Calculations on interstitial H in amorphous InGaZnO4 of low density (5.53 g/cm³) (mean over samples) with DD-PBE0 + transition-state theory with r2SCAN prefactors (remark: a learned potential made the glass; the activation energy is too high, to judge by measurements) yield a log10 diffusion coefficient (cm²/s) of the defect with charge +1 at T = 100 °C of -18.9.
With ωB97M-V/SMD//B3LYP-D4, we obtain for Si–N bond scission by aqueous HF/H3PO4 in the SiN_x model cluster Si(NH2)F2-NHSiH3 (3 more waters included explicitly, 1 mol dm⁻³ etchant with its components already associated, proceeds associatively) (remark: this method missed its lab check; no saddle was found, so a constrained structure stands in for it; in ωB97M-V/SMD it lies below a neighboring minimum, so is no barrier from that side) a G(TS4) − G(separated reactants) for Si-O cleavage at 25 °C of -24.4 kJ mol⁻¹.